We ran r²SCAN on rhombohedral Hg<sub>4</sub>ZnS<sub>3</sub>Se<sub>2</sub> [R3m, rhombohedral] (with the lattice vectors of Cd<sub>4</sub>ZnS<sub>3</sub>Se<sub>2</sub>) and found that its mean distance to the nearest neighbour is 2.496 Å and its mean distance from the Hg site to its 4 nearest neighbours is 2.575 Å.
When In2GaAl2P5 [I-4m2] (+0.75% shear strain between [110] and [001]) is calculated with r²SCAN, the mean distance to the nearest neighbour is 2.411 Å, the shortest distance from Ga to its first shell of neighbours is 2.383 Å and the longest distance from Ga to its first shell of neighbours is 2.388 Å.
We ran PBEsol on trigonal LuZrPd<sub>2</sub>Sb<sub>2</sub> [P-3m1, trigonal] (with the lattice vectors of LaZrPd<sub>2</sub>Sb<sub>2</sub>) and found that its mean distance to the nearest neighbour is 2.809 Å and its mean distance from the Lu site to its 14 nearest neighbours is 3.387 Å.
We ran r²SCAN on cubic Mo<sub>3</sub>Sn [Pm-3n, cubic] (with the lattice vectors of Mo<sub>3</sub>Al) and found that its mean distance to the nearest neighbour is 2.546 Å and its mean distance from the Sn site to its 12 nearest neighbours is 2.765 Å.
We ran PBEsol on hexagonal Rh<sub>6</sub>ZnGaSn<sub>4</sub> [P6/mmm, hexagonal] (with the lattice vectors of Co<sub>6</sub>ZnGaSn<sub>4</sub>) and found that its mean distance to the nearest neighbour is 2.551 Å and its mean distance from the Rh site to its 10 nearest neighbours is 2.553 Å.
We ran r²SCAN on tetragonal GaAl<sub>2</sub>As<sub>3</sub> [I-4m2, tetragonal] (with the lattice vectors of GaAl<sub>2</sub>P<sub>3</sub>) and found that its mean distance to the nearest neighbour is 2.366 Å and its mean distance from the As site to its 4 nearest neighbours is 2.367 Å.
When cubic Sc<sub>6</sub>Ga<sub>2</sub>C [Fm-3m, cubic] (with the lattice vectors of Sc<sub>6</sub>Ga<sub>2</sub>O) is calculated with r²SCAN, the mean distance to the nearest neighbour is 2.379 Å and the mean distance from the C site to its 6 nearest neighbours is 2.174 Å.
We ran r²SCAN on orthorhombic Ti<sub>3</sub>MoN<sub>2</sub> [Imma, orthorhombic] (with the lattice vectors of HfTi<sub>3</sub>N<sub>2</sub>) and found that its mean distance to the nearest neighbour is 2.092 Å and its mean distance from the Mo site to its 3 nearest neighbours is 2.168 Å.
When tetragonal ScSbTe [P4/nmm, tetragonal] (with the lattice vectors of ScSbSe) is calculated with r²SCAN, the mean distance to the nearest neighbour is 2.840 Å and the mean distance from the Te site to its 5 nearest neighbours is 2.804 Å.
We ran HSE06 on monoclinic SrCO<sub>3</sub> [C2/m, monoclinic] (with the lattice vectors of BaCO<sub>3</sub>) and found that its mean distance to the nearest neighbour is 1.545 Å and its mean distance from the Sr site to its first shell of neighbours is 2.937 Å.
When hexagonal BaPd<sub>2</sub>Al<sub>3</sub> [P6/mmm, hexagonal] (with the lattice vectors of BaCu<sub>2</sub>Al<sub>3</sub>) is calculated with r²SCAN, the mean distance to the nearest neighbour is 2.741 Å and the mean distance from the Pd site to its 6 nearest neighbours is 2.634 Å.
When PbSnSeTe [Amm2] (+2% biaxial strain in the (010) plane, other dimensions held) is calculated with r2SCAN+rVV10, the mean distance to the nearest neighbour is 2.868 Å, the shortest distance from Se to its first shell of neighbours is 2.685 Å and the longest distance from Se to its first shell of neighbours is 2.685 Å.
We ran r²SCAN on monoclinic Rb<sub>2</sub>AuCuSe<sub>2</sub> [C2/m, monoclinic] (with the lattice vectors of Cs<sub>2</sub>AuCuSe<sub>2</sub>) and found that its mean distance to the nearest neighbour is 2.779 Å and its mean distance from the Rb site to its 9 nearest neighbours is 3.789 Å.
We ran HSE06 on tetragonal CsNbO<sub>3</sub> [P4mm, tetragonal] (with the lattice vectors of TlNbO<sub>3</sub>) and found that its mean distance to the nearest neighbour is 2.072 Å and its mean distance from the Cs site to its 8 nearest neighbours is 2.972 Å.
We ran r²SCAN on Y3HfAl8 [P3m1] (on the lattice of Sc3HfAl8) and found that its mean distance to the nearest neighbour is 2.773 Å and its mean distance from the Y site to its 16 nearest neighbours is 3.156 Å.
When monoclinic CaCdAl<sub>8</sub>O<sub>14</sub> [C2, monoclinic] (+1.5% axial strain along [010] at fixed cross-section) is calculated with r²SCAN, the mean distance to the nearest neighbour is 1.801 Å, the shortest distance from O to its first shell of neighbours is 1.735 Å and the longest distance from O to its first shell of neighbours is 1.807 Å.
We ran r²SCAN on tetragonal BaCaF<sub>2</sub>Br<sub>2</sub> [P4mm, tetragonal] (with the lattice vectors of BaSrF<sub>2</sub>Br<sub>2</sub>) and found that its mean distance to the nearest neighbour is 2.766 Å and its mean distance from the Ca site to its 4 nearest neighbours is 2.449 Å.
When AcCuOTe [P4/nmm] (+2% biaxial strain in the (001) plane, other dimensions held) is calculated with r²SCAN, the mean distance to the nearest neighbour is 2.597 Å, the shortest distance from Te to its first shell of neighbours is 2.685 Å and the longest distance from Te to its first shell of neighbours is 2.685 Å.
We ran r²SCAN on tetragonal Ti<sub>2</sub>ZnSn [P4/mmm, tetragonal] (with the lattice vectors of Ti<sub>2</sub>ZnAl) and found that its mean distance to the nearest neighbour is 2.717 Å and its mean distance from the Sn site to its 12 nearest neighbours is 2.886 Å.
We ran r²SCAN on Ti2Ni [I4/mmm] (on the lattice of Ti2Pd) and found that its mean distance to the nearest neighbour is 2.690 Å and its mean distance from the Ni site to its 8 nearest neighbours is 2.690 Å.
When orthorhombic WMoO<sub>4</sub> [Cmmm, orthorhombic] (-2.25% axial strain along [001] at fixed cross-section) is calculated with r²SCAN, the mean distance to the nearest neighbour is 1.954 Å, the shortest distance from O to its first shell of neighbours is 1.935 Å and the longest distance from O to its first shell of neighbours is 2.035 Å.
We ran r²SCAN on wolframite-type MgWO<sub>4</sub> [P2/c, monoclinic] (+2.25% shear deformation between [100] and [010]) and found that its mean distance to the nearest neighbour is 1.868 Å, its shortest distance from O to its first shell of neighbours is 1.785 Å and its longest distance from O to its first shell of neighbours is 2.172 Å.
We ran r²SCAN on GaAl3N4 [C2/m] (-1.5% biaxial strain in the (001) plane, other dimensions held) and found that its mean distance to the nearest neighbour is 2.004 Å, its shortest distance from Ga to its first shell of neighbours is 2.050 Å and its longest distance from Ga to its first shell of neighbours is 2.066 Å.
We ran r2SCAN+D3(BJ) on rhombohedral TaS<sub>2</sub> [R-3m, rhombohedral] (+2.25% shear deformation between [11-20] and [1-100]) and found that its mean distance to the nearest neighbour is 2.459 Å, its shortest distance from Ta to its first shell of neighbours is 2.459 Å and its longest distance from Ta to its first shell of neighbours is 2.469 Å.
We ran HSE06 on rhombohedral In<sub>5</sub>Al<sub>2</sub>As<sub>4</sub>P<sub>3</sub> [R3m, rhombohedral] (+2.25% shear deformation between [1-100] and [0001]) and found that its mean distance to the nearest neighbour is 2.512 Å, its shortest distance from P to its first shell of neighbours is 2.362 Å and its longest distance from P to its first shell of neighbours is 2.569 Å.
We ran r²SCAN on Mg3Ca [Fm-3m] (on the lattice of Mg3La) and found that its mean distance to the nearest neighbour is 3.248 Å and its mean distance from the Ca site to its 8 nearest neighbours is 3.248 Å.
When tetragonal HfZrZnIn [P4mm, tetragonal] (with the lattice vectors of HfTiZnIn) is calculated with r²SCAN, the mean distance to the nearest neighbour is 2.853 Å and the mean distance from the Zr site to its 12 nearest neighbours is 2.972 Å.
When tetragonal B<sub>2</sub>PAs [P-4m2, tetragonal] (+1.5% biaxial strain parallel to (100), zero out-of-plane strain) is calculated with HSE06, the mean distance to the nearest neighbour is 2.012 Å, the shortest distance from As to its first shell of neighbours is 2.060 Å and the longest distance from As to its first shell of neighbours is 2.072 Å.
We ran r²SCAN on hexagonal PdSn [P6<sub>3</sub>/mmc, hexagonal] (with the lattice vectors of AuSn) and found that its mean distance to the nearest neighbour is 2.838 Å and its mean distance from the Pd site to its 8 nearest neighbours is 2.858 Å.
We ran r²SCAN on orthorhombic Au<sub>2</sub>SnGeTe<sub>4</sub> [Fmm2, orthorhombic] (with the lattice vectors of Ag<sub>2</sub>SnGeTe<sub>4</sub>) and found that its mean distance to the nearest neighbour is 2.714 Å and its mean distance from the Au site to its 4 nearest neighbours is 2.797 Å.
When rhombohedral GaAlAsSb [R3m, rhombohedral] (+3% shear deformation between [11-20] and [0001]) is calculated with r²SCAN, the mean distance to the nearest neighbour is 2.520 Å, the shortest distance from Sb to its first shell of neighbours is 2.592 Å and the longest distance from Sb to its first shell of neighbours is 2.671 Å.
When ScHfIrAg [F-43m] (on the lattice of ScHfIrRh) is calculated with r²SCAN, the mean distance to the nearest neighbour is 2.804 Å and the mean distance from the Ag site to its 8 nearest neighbours is 2.804 Å.